Calculated properties

GGA-PBEsol predicts that rutile VO2 (under 6 GPa pressure) has a magnetic moment per atom of 0.33 μB per atom. r²SCAN+D4 predicts that La4C2N5 in #12 (cell parameters taken from La4B2N5) has a mean density of states in a window of roughly ±0.4 eV centred on EF of 0.266 states/eV per atom. r²SCAN gives ScY2Ba4SbSe10 in #8 an electron band mass of 0.50 m_0. r²SCAN predicts that NiPtCoMn in #47 (+4.5% equibiaxial strain in (001), other strain components zero) has a magnetic moment per atom of 1.76 μB per atom. PBE+D3(BJ) predicts that MoNbSe4 in #187 has an atomic volume of 20.4 Å^3/atom. GGA-PBE gives W2CoFeO8 in #3 a mean density of states in a window of roughly ±0.4 eV centred on EF of 0.469 states/eV per atom, a spin polarization around the Fermi energy of -99.50 % and a highest spin moment of any atom of 3.693 μB. SCAN gives TlGeI3 in #11 a calculated electronic band gap of 2.14 eV. PW91 predicts that Zr2IrAuSn2 in R3m (remark: doubtful: it includes the strain energy of another functional's geometry) has a ΔEf of -0.74 eV atom⁻¹. In the lab, Nb2O5 (phase not stated) shows a density of 4.5 g/cm³. PBE+D3(BJ) gives Nb2O5 in #11 a crystal density of 4.923 g/cm3, a mean nearest-neighbour distance of 1.844 Å, a length of lattice vector a of 6.687 Å, a unit cell dimension b of 3.806 Å, a c-axis length of 7.046 Å and an interaxial angle β in the conventional cell of 90.04 deg. GGA-PBEsol gives HfGeSi4N8 in #6 ((001)-plane biaxial strain: -2.4%) (remark: doubtful) a directionally averaged hole effective mass (harmonic mean) of 1.231 m_0. GGA-PBE gives V2Hf3N5 in #71 a mean density of states in a window of roughly ±0.2 eV centred on EF of 0.602 states/eV per atom. GGA-PBE gives MoSeTe in P63mc (-0.5% biaxial strain in the (0001) plane) a calculated smallest direct gap of 1.274 eV. GGA-PBE gives NbTa2HfC4 in #65 (-3% [100] uniaxial strain) a calculated electronic band gap of 0.00 eV. GGA-PBE gives Fe8MoW3 in #156 ((10-10)-plane biaxial strain: +2%) (remark: doubtful) a mean density of states in a window of roughly ±0.4 eV centred on EF of 1.130 states/eV per atom, a spin polarization around the Fermi energy of 9.76 %, a highest spin moment of any atom of 1.506 μB, an elastic strain energy of 13.06 meV per atom and a ⟨σ∥⟩ (tension positive) of 8.458 GPa. GFN1-xTB (tight binding) gives a sheet of Mo4Se7S an electron band mass of 0.59 m_0. CHGNet 0.3.0 (machine-learned potential) predicts that MoIn2O6 in #136 has a G_Hill of 41.79 GPa, a Hill Young's modulus EH of 113.3 GPa, an elastic modulus C11 of 149.9 GPa, an elastic modulus C12 of 114.9 GPa, an elastic modulus C13 of 104.1 GPa and an elastic modulus C33 of 255.2 GPa.